Compound, Case, Functional, Remark, Hill bulk modulus [GPa], Hill shear modulus [GPa]
"La,Y-codoped m-ZrO2 (P21/c), 3.12% La and 3.12% Y per cation site, compensating V_O on 1.56% of O sites", "zero pressure, one Zr30LaYO63 SQS", r2SCAN+rVV10, not checked against measurements, 157, 87